Calculated properties

formula & space group & functional & magnetic moment [μ_B/atom] \\
\hline
silver manganese oxide (AgMnO₂) & C2/m, #12 & r²SCAN+U+rVV10 & 0.00 \\
Ti2TcIn & Fm-3m & r²SCAN & 0.00 \\
Y2TiAl3 & R-3m & r²SCAN & 0.00 \\
Ca₂LuRh₂ intermetallic & Immm, #71 & PBE & 0.00 \\
LuScFe3Co & R-3m & r²SCAN & 1.15 \\
yttrium gallium germanide (Y₃GaGe) & Pnma, #62 & r²SCAN & 0.00 \\
URu2Si2 & I4/mmm & PBE & 0.00 \\
Ca₂BN₂(N₃) & R3̄m, #166 & HSE06 & 0.00 \\